First-principles data

1. Ni2B (I4/mcm): RPBE (remark: on (211)) double-layer capacitance (RPBE) 14.8 μF/cm², PZC (RPBE) 0.27 V
2. Cu3Ag4 (No. 139): RPBE (remark: on (001)) double-layer capacitance (RPBE) 16.5 μF/cm², PZC (RPBE) -0.65 V
3. Pd3Ge2 (No. 63): RPBE (remark: on (130)) double-layer capacitance (RPBE) 14.8 μF/cm², PZC (RPBE) -0.23 V
4. Cd2InBi5 (No. 8): RPBE (remark: on (20−1)) double-layer capacitance (RPBE) 17.1 μF/cm², PZC (RPBE) -0.94 V
5. Pd6Au5Bi (No. 71): RPBE (remark: on (123)) double-layer capacitance (RPBE) 14.7 μF/cm², PZC (RPBE) 0.12 V
6. shandite-type Pd3Pb2S2: RPBE (remark: on (0001)) double-layer capacitance (RPBE) 15.1 μF/cm², PZC (RPBE) -0.56 V
7. InSnSb (No. 156): RPBE (remark: on (01−11)) double-layer capacitance (RPBE) 16.0 μF/cm², PZC (RPBE) -0.87 V
8. maslovite (BiPtTe): RPBE (remark: on (100)) double-layer capacitance (RPBE) 16.6 μF/cm², PZC (RPBE) -0.49 V
9. Pd2B (No. 58): RPBE (remark: on (110)) double-layer capacitance (RPBE) 18.4 μF/cm², PZC (RPBE) -0.44 V
10. RhBiSb (No. 14): RPBE (remark: on (100)) double-layer capacitance (RPBE) 18.0 μF/cm², PZC (RPBE) -0.48 V
11. tetragonal Pt2Si: RPBE (remark: on (101)) double-layer capacitance (RPBE) 13.6 μF/cm², PZC (RPBE) 0.16 V
12. InSn4Bi (C2/m): RPBE (remark: on (112)) double-layer capacitance (RPBE) 15.9 μF/cm², PZC (RPBE) -0.92 V
13. Cu5Au3 (Cmmm): RPBE (remark: on (221)) double-layer capacitance (RPBE) 15.8 μF/cm², PZC (RPBE) 0.00 V
14. TmMn6Ga2Sn4 (P6/mmm): RPBE (remark: on (0001)) double-layer capacitance (RPBE) 16.1 μF/cm², PZC (RPBE) -0.30 V
15. BiPdS (No. 198): RPBE (remark: on (100)) double-layer capacitance (RPBE) 15.7 μF/cm², PZC (RPBE) -0.37 V
16. CuSnPSe (No. 160): RPBE (remark: on (0001)) double-layer capacitance (RPBE) 11.1 μF/cm², PZC (RPBE) -0.42 V
17. NbPd6Au5 (No. 65): RPBE (remark: on (010)) double-layer capacitance (RPBE) 14.1 μF/cm², PZC (RPBE) 0.08 V
18. Pd13B2 (No. 2): RPBE (remark: on (012)) double-layer capacitance (RPBE) 16.4 μF/cm², PZC (RPBE) 0.07 V
19. NiGeSb (No. 14): RPBE (remark: on (100)) double-layer capacitance (RPBE) 15.6 μF/cm², PZC (RPBE) -0.21 V
20. FeCo6Al5 (Cmmm): RPBE (remark: on (010)) double-layer capacitance (RPBE) 17.3 μF/cm², PZC (RPBE) -0.11 V
21. IrIn3 (P42/mnm): RPBE (remark: on (111)) double-layer capacitance (RPBE) 18.6 μF/cm², PZC (RPBE) -0.78 V
22. Pd7Ag2 (P-31m): RPBE (remark: on (0001)) double-layer capacitance (RPBE) 15.7 μF/cm², PZC (RPBE) 0.15 V
23. AgSnSe2 (No. 166): RPBE (remark: on (10−14)) double-layer capacitance (RPBE) 13.0 μF/cm², PZC (RPBE) -0.22 V
24. ScMn6Sn6 (P6/mmm): RPBE (remark: on (0001)) double-layer capacitance (RPBE) 16.5 μF/cm², PZC (RPBE) -0.32 V